Simulation summary

Compound & System & Method & Remark & Result \\
\hline
oxygen vacancy with incorporated nitrogen near the interface between amorphous Al$_2$O$_3$ and the amorphous InGaZnO$_4$ beneath it & z = 0.4 Å into amorphous Al$_2$O$_3$, with z = 0 at interface 2 & HSE06 & one site in one model; a metastable level; this method missed its lab check & (0/-1) charge transition level above the a-InGaZnO$_4$ VBM 1.72 eV \\
V_O with NH added, near the amorphous SiO$_2$/amorphous InGaZnO$_4$ interface & z = 6.4 Å into amorphous InGaZnO$_4$, with z = 0 at interface 1 & r2SCAN & one site in one model; a metastable level in HSE06; the glass itself may hold the carrier; the same calculation in HSE06 missed its lab check & (+1/0) charge transition level above the a-InGaZnO$_4$ VBM 0.22 eV \\